DFT results

[r²SCAN+rVV10] AlMe3 adsorbed on hydroxylated hexagonal La2O3(0001), with 10.0 OH per nm², adsorbed as the whole molecule, 0.83 per square nanometre (remark: one of several forms of this termination; the surface is metastable, as it has a lower form; a bond of the surface opens): surface deformation energy = 0.86 eV, E_def(adsorbate) = 0.96 eV, adsorbate-surface interaction energy relative to the deformed fragments = -4.15 eV, ΔEc,nl on adsorption (nonlocal dispersion term) = -0.44 eV
[r²SCAN+rVV10] hexamethyldisiloxane adsorbed on α-cristobalite SiO2(101) with 4.9 single silanols per nm², adsorbed as the whole molecule, 0.61 per square nanometre: surface deformation energy = 0.12 eV, E_def(adsorbate) = 0.04 eV, adsorbate-surface interaction energy relative to the deformed fragments = -1.02 eV, ΔEc,nl on adsorption (nonlocal dispersion term) = -0.46 eV
[r²SCAN+rVV10] NF3 adsorbed on TiN(111) with O occupying all sites of the next N layer, adsorbed as the whole molecule, 1.08 per square nanometre (remark: an idealized termination; at best metastable, as a reacted form is lower in r2SCAN+rVV10): surface deformation energy = 0.00 eV, E_def(adsorbate) = 0.00 eV, adsorbate-surface interaction energy relative to the deformed fragments = -0.21 eV, ΔEc,nl on adsorption (nonlocal dispersion term) = -0.16 eV, change in zero-point energy upon adsorption = 0.01 eV, maximum harmonic frequency of the adsorbate = 1044 cm-1
[r²SCAN+rVV10] SiCl4 on F-passivated α-Al2O3(1-102) with 8.2 terminal and 8.2 bridging F per nm², adsorbed as the whole molecule, 0.82 per square nanometre (remark: the surface is metastable, as it has a lower form; at best metastable, as a reacted form is lower in r2SCAN+rVV10): surface deformation energy = 0.34 eV, E_def(adsorbate) = 0.27 eV, adsorbate-surface interaction energy relative to the deformed fragments = -1.94 eV, ΔEc,nl on adsorption (nonlocal dispersion term) = -0.44 eV, change in zero-point energy upon adsorption = 0.03 eV, maximum harmonic frequency of the adsorbate = 675 cm-1
[r²SCAN+rVV10] MoCl5 on Si(100)(2×1) with a single OH and a single H on each dimer, the OH groups aligned on one side of the row, adsorbed as the whole molecule, 0.85 per square nanometre (remark: the gap nearly closes, so it's sensitive to the cell and method): surface deformation energy = 0.31 eV, E_def(adsorbate) = 0.54 eV, adsorbate-surface interaction energy relative to the deformed fragments = -2.25 eV, ΔEc,nl on adsorption (nonlocal dispersion term) = -0.49 eV, change in zero-point energy upon adsorption = 0.01 eV, maximum harmonic frequency of the adsorbate = 401 cm-1
[r²SCAN+rVV10] Cl adatom on clean InP(110), surface concentration 0.68E14 cm-2: surface deformation energy = 0.91 eV, adsorbate-surface interaction energy relative to the deformed fragments = -3.44 eV, ΔEc,nl on adsorption (nonlocal dispersion term) = -0.10 eV, change in zero-point energy upon adsorption = 0.03 eV, maximum harmonic frequency of the adsorbate = 325 cm-1
[r²SCAN+rVV10] HfCp(NMe2)3 adsorbed on bare monoclinic HfO2(-111), coverage 0.76 per nm², intact: surface deformation energy = 1.52 eV, E_def(adsorbate) = 3.13 eV, adsorbate-surface interaction energy relative to the deformed fragments = -7.69 eV, ΔEc,nl on adsorption (nonlocal dispersion term) = -1.25 eV
[r²SCAN+rVV10] [AlMe2Cl]2 adsorbed on bare Cu(111), adsorbed as the whole molecule, 0.67 per square nanometre (remark: at best metastable, as a reacted form is lower in r2SCAN+rVV10): surface deformation energy = 0.01 eV, E_def(adsorbate) = 0.04 eV, adsorbate-surface interaction energy relative to the deformed fragments = -0.76 eV, ΔEc,nl on adsorption (nonlocal dispersion term) = -0.55 eV
[r²SCAN+rVV10] HfCl4 adsorbed on Ge(111)-(1×1)-H with monolayer H termination of the top Ge atoms, adsorbed as the whole molecule, 0.80 per square nanometre: surface deformation energy = 0.03 eV, E_def(adsorbate) = 0.11 eV, adsorbate-surface interaction energy relative to the deformed fragments = -0.56 eV, ΔEc,nl on adsorption (nonlocal dispersion term) = -0.32 eV, change in zero-point energy upon adsorption = 0.01 eV, maximum harmonic frequency of the adsorbate = 386 cm-1
[r²SCAN+rVV10] S adatom on a bare W(110) slab, surface concentration 0.88E14 cm-2: surface deformation energy = 0.17 eV, adsorbate-surface interaction energy relative to the deformed fragments = -6.76 eV, ΔEc,nl on adsorption (nonlocal dispersion term) = -0.21 eV, change in zero-point energy upon adsorption = 0.04 eV, maximum harmonic frequency of the adsorbate = 359 cm-1
[r²SCAN+rVV10] adsorbed TaCl5 on β-Si3N4(0001) with surface densities of 6.0 nm⁻² OH and 6.0 nm⁻² NH, adsorbed as the whole molecule, 0.67 per square nanometre (remark: the surface is metastable, as it has a lower form; a bond of the surface opens): surface deformation energy = 1.79 eV, E_def(adsorbate) = 1.11 eV, adsorbate-surface interaction energy relative to the deformed fragments = -4.38 eV, ΔEc,nl on adsorption (nonlocal dispersion term) = -0.53 eV, change in zero-point energy upon adsorption = 0.02 eV, maximum harmonic frequency of the adsorbate = 422 cm-1
[r²SCAN+rVV10] O2 adsorbed on GaN(0001), with NH2 on three in four of the top Ga atoms and NH3 on the rest, coverage 0.95 per nm², intact (remark: the slab has an unscreened polarization field): surface deformation energy = 0.00 eV, E_def(adsorbate) = 0.00 eV, adsorbate-surface interaction energy relative to the deformed fragments = -0.13 eV, ΔEc,nl on adsorption (nonlocal dispersion term) = -0.08 eV, change in zero-point energy upon adsorption = 0.01 eV, maximum harmonic frequency of the adsorbate = 1615 cm-1
[r²SCAN+rVV10] AlMe3 adsorbed on hydroxylated rutile SnO2(110), with 4.7 terminal OH and 4.7 bridging OH per nm², adsorbed as the whole molecule, 0.78 per square nanometre (remark: at best metastable, as a reacted form is lower in r2SCAN+rVV10): surface deformation energy = 0.48 eV, E_def(adsorbate) = 0.42 eV, adsorbate-surface interaction energy relative to the deformed fragments = -2.21 eV, ΔEc,nl on adsorption (nonlocal dispersion term) = -0.33 eV
[r²SCAN+rVV10] SiHMe3 adsorbed on fluorinated monoclinic ZrO2(-111), with 18.0 F per nm², coverage 0.75 per nm², intact (remark: the surface is metastable, as it has a lower form; a bond of the surface opens): surface deformation energy = 0.27 eV, E_def(adsorbate) = 0.08 eV, adsorbate-surface interaction energy relative to the deformed fragments = -1.15 eV, ΔEc,nl on adsorption (nonlocal dispersion term) = -0.37 eV
[r²SCAN+rVV10] O2 on defective single-layer MoS2 (unsupported), with 1 in 16 S sites of the top S layer vacant, adsorbed as the whole molecule, 0.72 per square nanometre: surface deformation energy = 0.46 eV, E_def(adsorbate) = 1.12 eV, adsorbate-surface interaction energy relative to the deformed fragments = -3.79 eV, ΔEc,nl on adsorption (nonlocal dispersion term) = -0.24 eV, change in zero-point energy upon adsorption = 0.08 eV, maximum harmonic frequency of the adsorbate = 893 cm-1
[r²SCAN+rVV10] SiMe3Cl adsorbed on Mo(110), with half a layer of O in threefold hollows (2×1), adsorbed as the whole molecule, 0.89 per square nanometre (remark: at best metastable, as a reacted form is lower in r2SCAN+rVV10): surface deformation energy = 0.07 eV, E_def(adsorbate) = 0.07 eV, adsorbate-surface interaction energy relative to the deformed fragments = -0.87 eV, ΔEc,nl on adsorption (nonlocal dispersion term) = -0.47 eV